Simulation summary

r2SCAN with half a core hole predicts that an O atom (neighbours Ga at 1.92 Å (which has 4 O), Zn at 1.95 Å (4 O), Ga at 2.00 Å (5 O), Ga at 2.01 Å (4 O); 2.87 Å from the defect) at an O vacancy (charge 0; the missing O was bonded to 2 Ga; nearest metals Ga at 1.7 Å, Ga at 1.7 Å, Zn at 2.7 Å, Ga at 2.9 Å and Zn at 3.1 Å) in non-crystalline In–Ga–Zn oxide with [In]:[Ga]:[Zn] = 1:4:1 (1 eV broadening, energy scale calibrated to ZnO's measured peak) (remark: such values missed their lab check; a learned potential made the glass) has a leading-edge position of the O K-edge XAS at σ_abs = 0.25 Mb of 532.72 eV, a centroid energy of the O K-edge absorption spectrum between 528 and 548 eV of 539.44 eV, an energy position of peak 1 of 2 in the O K-edge X-ray absorption near-edge structure of 535.1 eV and an O K-edge absorption peak energy (2nd of 2 peaks) of 539.8 eV.
r2SCAN with a full core hole gives an O atom (neighbours Zn at 1.98 Å (which has 4 O), Zn at 2.02 Å (4 O), Zn at 2.10 Å (3 O), Zn at 2.16 Å (4 O), Zn at 2.30 Å (4 O); 2.86 Å from the defect) at an O vacancy (charge 0; the missing O was bonded to 4 Zn; nearest metals Zn at 1.5 Å, Zn at 1.5 Å, Zn at 1.9 Å, Zn at 2.4 Å and Zn at 3.4 Å) in amorphous gallium-zinc oxide (1:5 Ga:Zn) (1 eV broadening, energy scale calibrated to ZnO's measured peak) (remark: such values missed their lab check; a learned potential made the glass) a leading-edge position of the O K-edge XAS at σ_abs = 0.25 Mb of 531.44 eV, a centroid energy of the O K-edge absorption spectrum between 528 and 548 eV of 538.42 eV, an energy position of peak 1 of 2 in the O K-edge X-ray absorption near-edge structure of 534.0 eV and an O K-edge absorption peak energy (2nd of 2 peaks) of 538.1 eV.
LAK with a full core hole on r2SCAN geometries predicts that an O atom (neighbours Ga at 1.85 Å (which has 4 O), Ga at 1.88 Å (5 O), In at 2.14 Å (5 O)) in non-crystalline In–Ga–Zn oxide with [In]:[Ga]:[Zn] = 2:3:1 (defect-free, quenched sample 2, rearranged to a lower form, 1 eV broadening, energy scale calibrated to ZnO's measured peak) (remark: such values missed their lab check; a learned potential made the glass) has a leading-edge position of the O K-edge XAS at σ_abs = 0.25 Mb of 532.06 eV, a centroid energy of the O K-edge absorption spectrum between 528 and 548 eV of 538.93 eV, an energy position of peak 1 of 3 in the O K-edge X-ray absorption near-edge structure of 533.9 eV, an O K-edge absorption peak energy (2nd of 3 peaks) of 539.0 eV and an E_peak (O K-edge absorption, peak 3 of 3) of 546.8 eV.
r2SCAN with half a core hole gives an O atom (neighbours Ga at 1.80 Å (which has 4 O), Ga at 1.86 Å (4 O), Zn at 2.05 Å (5 O); 3.01 Å from the defect) at an O vacancy (charge 0; the missing O was bonded to 1 In and 2 Ga; nearest metals Ga at 1.8 Å, In at 1.8 Å, Ga at 2.8 Å, Ga at 3.3 Å and Zn at 3.3 Å) in non-crystalline In–Ga–Zn oxide with [In]:[Ga]:[Zn] = 1:3:2 (1 eV broadening, energy scale calibrated to ZnO's measured peak) (remark: such values missed their lab check; a learned potential made the glass) a leading-edge position of the O K-edge XAS at σ_abs = 0.25 Mb of 531.60 eV, a centroid energy of the O K-edge absorption spectrum between 528 and 548 eV of 539.47 eV, an energy position of peak 1 of 4 in the O K-edge X-ray absorption near-edge structure of 535.1 eV, an O K-edge absorption peak energy (2nd of 4 peaks) of 538.4 eV, an E_peak (O K-edge absorption, peak 3 of 4) of 540.9 eV and a photon energy of the 4th of 4 absorption maxima at the oxygen K edge of 545.5 eV.
r2SCAN with a full core hole predicts that an O atom (neighbours Ga at 1.81 Å (which has 4 O), Ga at 1.93 Å (5 O), Ga at 1.95 Å (5 O)) in amorphous gallium-zinc oxide (5:1 Ga:Zn) (defect-free, quenched sample 2, 1 eV broadening, energy scale calibrated to ZnO's measured peak) (remark: such values missed their lab check; a learned potential made the glass) has a leading-edge position of the O K-edge XAS at σ_abs = 0.25 Mb of 532.80 eV, a centroid energy of the O K-edge absorption spectrum between 528 and 548 eV of 539.00 eV, an energy position of peak 1 of 4 in the O K-edge X-ray absorption near-edge structure of 534.5 eV, an O K-edge absorption peak energy (2nd of 4 peaks) of 537.9 eV, an E_peak (O K-edge absorption, peak 3 of 4) of 540.8 eV and a photon energy of the 4th of 4 absorption maxima at the oxygen K edge of 546.7 eV.
r2SCAN with half a core hole gives an O atom (neighbours Ga at 1.80 Å (which has 4 O), Ga at 1.84 Å (5 O), Zn at 2.01 Å (4 O)) in amorphous gallium-zinc oxide (1:2 Ga:Zn) (defect-free, quenched sample 4, 1 eV broadening, energy scale calibrated to ZnO's measured peak) (remark: such values missed their lab check; a learned potential made the glass) a leading-edge position of the O K-edge XAS at σ_abs = 0.25 Mb of 532.73 eV, a centroid energy of the O K-edge absorption spectrum between 528 and 548 eV of 539.52 eV, an energy position of peak 1 of 5 in the O K-edge X-ray absorption near-edge structure of 535.4 eV, an O K-edge absorption peak energy (2nd of 5 peaks) of 536.9 eV, an E_peak (O K-edge absorption, peak 3 of 5) of 538.8 eV and a photon energy of the 4th of 5 absorption maxima at the oxygen K edge of 541.7 eV.
LAK with a full core hole on r2SCAN geometries predicts that an O atom (neighbours Ga at 1.81 Å (which has 4 O), Ga at 1.84 Å (4 O), Ga at 1.90 Å (5 O)) in amorphous gallium-zinc oxide (2:1 Ga:Zn) (defect-free, quenched sample 1, 1 eV broadening, energy scale calibrated to ZnO's measured peak) (remark: such values missed their lab check; a learned potential made the glass) has a leading-edge position of the O K-edge XAS at σ_abs = 0.25 Mb of 533.29 eV, a centroid energy of the O K-edge absorption spectrum between 528 and 548 eV of 538.95 eV, an energy position of peak 1 of 3 in the O K-edge X-ray absorption near-edge structure of 535.2 eV, an O K-edge absorption peak energy (2nd of 3 peaks) of 537.9 eV and an E_peak (O K-edge absorption, peak 3 of 3) of 543.8 eV.
r2SCAN with a full core hole predicts that an O atom (neighbours Zn at 1.95 Å (which has 4 O), Zn at 1.96 Å (4 O), In at 2.09 Å (5 O), Zn at 2.14 Å (4 O)) in amorphous In-Zn oxide (In:Zn = 1:2) (defect-free, quenched sample 7, 1 eV broadening, energy scale calibrated to ZnO's measured peak) (remark: such values missed their lab check; a learned potential made the glass) has a leading-edge position of the O K-edge XAS at σ_abs = 0.25 Mb of 531.92 eV, a centroid energy of the O K-edge absorption spectrum between 528 and 548 eV of 538.46 eV, an energy position of peak 1 of 3 in the O K-edge X-ray absorption near-edge structure of 534.0 eV, an O K-edge absorption peak energy (2nd of 3 peaks) of 535.3 eV and an E_peak (O K-edge absorption, peak 3 of 3) of 538.6 eV.
r2SCAN with a full core hole predicts that an O atom (neighbours Ga at 1.92 Å (which has 5 O), Zn at 1.98 Å (5 O), In at 2.08 Å (6 O)) in amorphous phase of InGaZnO4 (270 K/ps quench) (defect-free, quenched sample 8, 1 eV broadening, energy scale calibrated to ZnO's measured peak) (remark: such values missed their lab check; a learned potential made the glass) has a leading-edge position of the O K-edge XAS at σ_abs = 0.25 Mb of 531.73 eV, a centroid energy of the O K-edge absorption spectrum between 528 and 548 eV of 538.44 eV, an energy position of peak 1 of 4 in the O K-edge X-ray absorption near-edge structure of 533.2 eV, an O K-edge absorption peak energy (2nd of 4 peaks) of 537.3 eV, an E_peak (O K-edge absorption, peak 3 of 4) of 538.9 eV and a photon energy of the 4th of 4 absorption maxima at the oxygen K edge of 540.9 eV.
r2SCAN with a full core hole gives the mean spectrum of 8 random O atoms in amorphous In-Ga oxide (In:Ga = 1:5) (defect-free, quenched sample 2, 1 eV broadening, energy scale calibrated to ZnO's measured peak) (remark: such values missed their lab check; a learned potential made the glass) a leading-edge position of the O K-edge XAS at σ_abs = 0.25 Mb of 532.50 eV, a centroid energy of the O K-edge absorption spectrum between 528 and 548 eV of 538.84 eV, an energy position of peak 1 of 2 in the O K-edge X-ray absorption near-edge structure of 534.6 eV and an O K-edge absorption peak energy (2nd of 2 peaks) of 538.2 eV.
r2SCAN with a full core hole predicts that the mean spectrum of 8 random O atoms in non-crystalline In–Ga–Zn oxide with [In]:[Ga]:[Zn] = 3:1:2 (defect-free, quenched sample 7, 1 eV broadening, energy scale calibrated to ZnO's measured peak) (remark: such values missed their lab check; a learned potential made the glass) has a leading-edge position of the O K-edge XAS at σ_abs = 0.25 Mb of 531.63 eV, a centroid energy of the O K-edge absorption spectrum between 528 and 548 eV of 538.41 eV, an energy position of peak 1 of 2 in the O K-edge X-ray absorption near-edge structure of 533.6 eV and an O K-edge absorption peak energy (2nd of 2 peaks) of 537.9 eV.
r2SCAN with a full core hole predicts that an O atom (neighbours Ga at 1.86 Å (which has 4 O), Ga at 1.92 Å (5 O), Ga at 1.98 Å (6 O)) in amorphous Ga2O3 (defect-free, quenched sample 8, 1 eV broadening, energy scale calibrated to ZnO's measured peak) (remark: such values missed their lab check; a learned potential made the glass) has a leading-edge position of the O K-edge XAS at σ_abs = 0.25 Mb of 532.31 eV, a centroid energy of the O K-edge absorption spectrum between 528 and 548 eV of 539.03 eV, an energy position of peak 1 of 2 in the O K-edge X-ray absorption near-edge structure of 534.1 eV and an O K-edge absorption peak energy (2nd of 2 peaks) of 540.3 eV.
LAK with a full core hole on r2SCAN geometries predicts that an O atom (neighbours Ga at 1.87 Å (which has 4 O), Ga at 1.87 Å (4 O), Zn at 1.92 Å (4 O)) in non-crystalline In–Ga–Zn oxide with [In]:[Ga]:[Zn] = 1:1:2 (defect-free, quenched sample 7, rearranged to a lower form, 1 eV broadening, energy scale calibrated to ZnO's measured peak) (remark: such values missed their lab check; a learned potential made the glass) has a leading-edge position of the O K-edge XAS at σ_abs = 0.25 Mb of 532.40 eV, a centroid energy of the O K-edge absorption spectrum between 528 and 548 eV of 538.52 eV, an energy position of peak 1 of 2 in the O K-edge X-ray absorption near-edge structure of 536.2 eV and an O K-edge absorption peak energy (2nd of 2 peaks) of 539.3 eV.
r2SCAN with half a core hole gives the O atom (of those within 4 Å) whose 1s level changes most at an O vacancy (charge +2) in amorphous In-Ga oxide (In:Ga = 3:1) (remark: such values missed their lab check; a learned potential made the glass; some sites aren't minima in HSE06; some sites include a lasting rearrangement of the glass) a mean O K-edge absorption onset over 35 sites (cross-section threshold 0.25 Mb, 1 eV broadening, calibrated to the measured ZnO peak) of 531.54 eV, an onset energy E_onset of the O K absorption edge at 0.25 Mb (smallest of 35 site values, 1 eV broadening, calibrated against the measured ZnO peak) of 530.55 eV, a highest site-resolved O K-edge NEXAFS onset (35 sites, threshold of 0.25 Mb, spectra broadened by 1 eV and calibrated to the experimental peak of ZnO) of 532.52 eV, a standard deviation (1σ) of the O K-edge absorption onset over 35 sites of 0.48 eV, an O K-edge absorption onset averaged over the 7 sites bonded to 2 In and 1 Ga (0.25 Mb threshold, 1 eV broadening, calibrated to the measured ZnO peak) of 531.66 eV and an O K-edge absorption onset averaged over the 6 sites bonded to 2 In and 2 Ga (0.25 Mb threshold, 1 eV broadening, calibrated to the measured ZnO peak) of 532.10 eV.
LAK with a full core hole on r2SCAN geometries predicts that an O atom (neighbours In at 2.08 Å (which has 5 O), In at 2.09 Å (5 O), In at 2.15 Å (5 O)) in amorphous indium-gallium oxide (1:2 In:Ga) (defect-free, quenched sample 3, 1 eV broadening, energy scale calibrated to ZnO's measured peak) (remark: such values missed their lab check; a learned potential made the glass) has a leading-edge position of the O K-edge XAS at σ_abs = 0.25 Mb of 531.14 eV, a centroid energy of the O K-edge absorption spectrum between 528 and 548 eV of 538.27 eV, an energy position of peak 1 of 4 in the O K-edge X-ray absorption near-edge structure of 532.5 eV, an O K-edge absorption peak energy (2nd of 4 peaks) of 535.5 eV, an E_peak (O K-edge absorption, peak 3 of 4) of 538.3 eV and a photon energy of the 4th of 4 absorption maxima at the oxygen K edge of 543.5 eV.
LAK with a full core hole on r2SCAN geometries gives an O atom (of a hydroxyl; neighbours Zn at 2.02 Å (which has 4 O), Zn at 2.04 Å (4 O), Zn at 2.20 Å (5 O); H at 0.972 Å; 0.97 Å from the defect) at interstitial H (charge +1; as a hydroxyl; nearest metals Zn at 2.4 Å, Zn at 2.4 Å, Zn at 2.6 Å, Zn at 2.7 Å and Zn at 2.7 Å) in amorphous indium-zinc oxide (1:5 In:Zn) (1 eV broadening, energy scale calibrated to ZnO's measured peak) (remark: such values missed their lab check; a learned potential made the glass) a leading-edge position of the O K-edge XAS at σ_abs = 0.25 Mb of 533.63 eV, a centroid energy of the O K-edge absorption spectrum between 528 and 548 eV of 539.11 eV and a X-ray energy at which the O K-edge absorption has its only peak of 536.3 eV.
LAK with a full core hole on r2SCAN geometries gives an O atom (neighbours In at 2.16 Å (which has 6 O), In at 2.16 Å (6 O), In at 2.18 Å (6 O), In at 2.19 Å (5 O); 3.65 Å from the defect) at an O vacancy (charge +2; the missing O was bonded to 2 In and 1 Ga; nearest metals Ga at 2.1 Å, In at 2.4 Å, In at 2.4 Å, Zn at 2.9 Å and In at 3.5 Å) in amorphous In-Ga-Zn oxide (In:Ga:Zn = 10:1:1) (1 eV broadening, energy scale calibrated to ZnO's measured peak) (remark: such values missed their lab check; a learned potential made the glass) a leading-edge position of the O K-edge XAS at σ_abs = 0.25 Mb of 531.74 eV, a centroid energy of the O K-edge absorption spectrum between 528 and 548 eV of 538.33 eV, an energy position of peak 1 of 2 in the O K-edge X-ray absorption near-edge structure of 533.6 eV and an O K-edge absorption peak energy (2nd of 2 peaks) of 537.1 eV.
r2SCAN with a full core hole predicts that an O atom (neighbours Ga at 1.88 Å (which has 4 O), Zn at 2.00 Å (4 O), Zn at 2.06 Å (4 O), In at 2.37 Å (7 O)) in non-crystalline In–Ga–Zn oxide with [In]:[Ga]:[Zn] = 1:2:1 (defect-free, quenched sample 5, 1 eV broadening, energy scale calibrated to ZnO's measured peak) (remark: such values missed their lab check; a learned potential made the glass) has a leading-edge position of the O K-edge XAS at σ_abs = 0.25 Mb of 532.34 eV, a centroid energy of the O K-edge absorption spectrum between 528 and 548 eV of 538.36 eV, an energy position of peak 1 of 3 in the O K-edge X-ray absorption near-edge structure of 534.5 eV, an O K-edge absorption peak energy (2nd of 3 peaks) of 537.6 eV and an E_peak (O K-edge absorption, peak 3 of 3) of 544.3 eV.
r2SCAN with a full core hole predicts that a hydroxyl's O at interstitial H (charge +1) in amorphous In-Zn oxide (In:Zn = 1:3) (remark: such values missed their lab check; a learned potential made the glass; some sites include a lasting rearrangement of the glass) has an O K-edge absorption onset averaged over the 8 sites bonded to 1 In and 2 Zn (0.25 Mb threshold, 1 eV broadening, calibrated to the measured ZnO peak) of 533.42 eV, an onset energy E_onset of the O K absorption edge at 0.25 Mb (average of the 12 sites with a first coordination shell of 3 Zn, 1 eV broadening, calibrated against the measured ZnO peak) of 533.58 eV, an O K-edge XAS centroid (528–548 eV, 1 eV broadening, calibrated to the measured ZnO peak, averaged over 31 sites) of 539.43 eV, an O K-edge absorption centroid (528–548 eV, 1 eV broadening, calibrated to the measured ZnO peak, minimum over 31 sites) of 538.80 eV, a normalized first moment of the O K-edge XAS over 528–548 eV (1 eV broadening, energy axis aligned to the experimental ZnO peak, highest of 31 sites) of 540.07 eV and a site-to-site scatter of the normalized first moment of the O K-edge absorption spectrum (1σ, 31 sites) of 0.26 eV.
r2SCAN with a full core hole predicts that an O atom (neighbours In at 2.09 Å (which has 5 O), In at 2.10 Å (6 O), In at 2.13 Å (5 O)) in amorphous indium-zinc oxide (5:1 In:Zn) (defect-free, quenched sample 6, 1 eV broadening, energy scale calibrated to ZnO's measured peak) (remark: such values missed their lab check; a learned potential made the glass) has a leading-edge position of the O K-edge XAS at σ_abs = 0.25 Mb of 531.30 eV, a centroid energy of the O K-edge absorption spectrum between 528 and 548 eV of 538.20 eV, an energy position of peak 1 of 3 in the O K-edge X-ray absorption near-edge structure of 533.0 eV, an O K-edge absorption peak energy (2nd of 3 peaks) of 537.1 eV and an E_peak (O K-edge absorption, peak 3 of 3) of 540.1 eV.
r2SCAN with half a core hole gives an O atom (neighbours In at 2.05 Å (which has 4 O), In at 2.07 Å (5 O), In at 2.12 Å (5 O); 2.22 Å from the defect) at an O vacancy (charge +2; the missing O was bonded to 2 In and 2 Ga; nearest metals In at 2.2 Å, In at 2.5 Å, Ga at 2.5 Å, Ga at 2.6 Å and In at 3.0 Å) in non-crystalline In–Ga–Zn oxide with [In]:[Ga]:[Zn] = 2:1:1 (1 eV broadening, energy scale calibrated to ZnO's measured peak) (remark: such values missed their lab check; a learned potential made the glass; includes a lasting rearrangement of the glass) a leading-edge position of the O K-edge XAS at σ_abs = 0.25 Mb of 531.34 eV, a centroid energy of the O K-edge absorption spectrum between 528 and 548 eV of 538.50 eV, an energy position of peak 1 of 3 in the O K-edge X-ray absorption near-edge structure of 533.0 eV, an O K-edge absorption peak energy (2nd of 3 peaks) of 538.4 eV and an E_peak (O K-edge absorption, peak 3 of 3) of 546.1 eV.
r2SCAN with half a core hole predicts that an O atom (neighbours Ga at 1.84 Å (which has 4 O), In at 2.19 Å (5 O), In at 2.44 Å (5 O), In at 2.44 Å (6 O); 2.33 Å from the defect) at an O vacancy (charge 0; the missing O was bonded to 2 In and 2 Ga; nearest metals Ga at 1.6 Å, In at 2.1 Å, Ga at 2.2 Å, In at 2.4 Å and Ga at 3.4 Å) in amorphous In-Ga oxide (In:Ga = 2:1) (1 eV broadening, energy scale calibrated to ZnO's measured peak) (remark: such values missed their lab check; a learned potential made the glass; the structure isn't a minimum in HSE06) has a leading-edge position of the O K-edge XAS at σ_abs = 0.25 Mb of 530.92 eV, a centroid energy of the O K-edge absorption spectrum between 528 and 548 eV of 538.32 eV, an energy position of peak 1 of 3 in the O K-edge X-ray absorption near-edge structure of 533.0 eV, an O K-edge absorption peak energy (2nd of 3 peaks) of 537.6 eV and an E_peak (O K-edge absorption, peak 3 of 3) of 545.2 eV.
r2SCAN with a full core hole gives an O atom (neighbours Zn at 1.88 Å (which has 3 O), In at 2.07 Å (5 O), In at 2.15 Å (5 O), Zn at 2.22 Å (5 O)) in non-crystalline In–Ga–Zn oxide with [In]:[Ga]:[Zn] = 2:1:3 (defect-free, quenched sample 3, 1 eV broadening, energy scale calibrated to ZnO's measured peak) (remark: such values missed their lab check; a learned potential made the glass) a leading-edge position of the O K-edge XAS at σ_abs = 0.25 Mb of 531.87 eV, a centroid energy of the O K-edge absorption spectrum between 528 and 548 eV of 538.61 eV, an energy position of peak 1 of 2 in the O K-edge X-ray absorption near-edge structure of 533.4 eV and an O K-edge absorption peak energy (2nd of 2 peaks) of 542.8 eV.
r2SCAN with half a core hole gives an O atom (neighbours Ga at 1.81 Å (which has 4 O), Zn at 1.85 Å (4 O), Zn at 1.91 Å (4 O)) in amorphous Ga-Zn oxide (Ga:Zn = 1:1) (defect-free, quenched sample 8, 1 eV broadening, energy scale calibrated to ZnO's measured peak) (remark: such values missed their lab check; a learned potential made the glass) a leading-edge position of the O K-edge XAS at σ_abs = 0.25 Mb of 532.21 eV, a centroid energy of the O K-edge absorption spectrum between 528 and 548 eV of 539.34 eV, an energy position of peak 1 of 3 in the O K-edge X-ray absorption near-edge structure of 536.7 eV, an O K-edge absorption peak energy (2nd of 3 peaks) of 540.3 eV and an E_peak (O K-edge absorption, peak 3 of 3) of 543.1 eV.